First-principles data

## P substituting for Si at the coincidence interface of C54 TiSi₂(001) with N-terminated TiN(111), one solute atom per 1.38 nm², matched at 7:19 surface cells, rotated by 4.2°, TiN strained by -3.1% and -3.6%, with a the shortest axis and c the longest
RPBE results
remark: not checked against measurements; an idealized interface, with no sites tried inside the TiN; may depend strongly on the coverage
energy change on moving the solute from a substitutional site in bulk TiSi₂ to the most stable segregation site: -0.15 eV